Simulation summary

CH$_2$OH adsorbed on Mo(110) already carrying 1.8 CH$_2$CHCHCH$_2$ adsorbates per square nanometre, 1.12 nm² of surface per periodic cell by rev-vdW-DF2 (remark: the layer has a lower arrangement that the search missed) => smallest bond length between C of the adsorbate and Mo of the surface 2.25 Å, smallest bond length between H of the adsorbate and Mo of the surface 2.17 Å, smallest bond length between O of the adsorbate and Mo of the surface 2.31 Å, max. C-H bond length (adsorbate) 1.13 Å, intramolecular C–O bond length of the adsorbed species 1.50 Å, intramolecular O–H bond length of the adsorbed species 0.98 Å